optB86b-vdW gives Pb$_{3}$Se$_{2}$Br$_{2}$ (space group R$\bar{3}$m, no. 166) an E$_{form}$ of -0.7 eV atom⁻¹. r2SCAN+rVV10, from the Fermi surface gives the cesium nickel phosphide Cs$_{2}$NiP (space group P$\bar{6}$m2, no. 187) a ⟨ω$_{p}$⟩ of 2.91 eV. r2SCAN+rVV10 predicts that rutile SnO$_{2}$ (space group P4$_{2}$/mnm, no. 136) has an E$_{form}$ of -2.0 eV atom⁻¹. Experimentally, it has a formation enthalpy of -138.8 kcal/mol (rutile). GW (G0W0@r2SCAN) gives GaAlAs2 (space group P-4m2) a calculated energy gap of 2.3 eV. r2SCAN gives Si2CN2H2 (space group Cmc21) a calculated density of 2.54 g cm⁻³, an energy relative to competing phases of 40 meV per atom and a cohesive energy per atom of 5.19 eV atom⁻¹. PBE predicts that NdCuOTe (space group P4/nmm) has a calculated density of 7.24 g cm⁻³ and an energy relative to competing phases of 25 meV per atom. PBEsol predicts that CaCdTl4 (space group Cmmm) has an average volume per atom of 27 Å^3/atom. r2SCAN gives ilmenite-type LiNbO3 (space group R-3) an E$_{form}$ of -2.8 eV atom⁻¹. In the lab, LiNbO3 (R3c) shows a formation enthalpy of -1338 kJ/mol.